Simulation summary

LiSbS$_{2}$ (space group No. 12) | r2SCAN+rVV10 (remark: without LO-TO splitting) | highest optical phonon frequency at Γ 375 cm-1
BaIn2Sb2 (space group P63/mmc) | r2SCAN+rVV10 | magnetic moment per atom 0.00 Bohr magnetons per atom
LaNiGe (space group No. 187) | r²SCAN | magnetic moment per atom 0.00 Bohr magnetons per atom
RbBi$_{2}$Br$_{7}$ (space group No. 2) | r2SCAN+rVV10 | volume 35.0 Å3/atom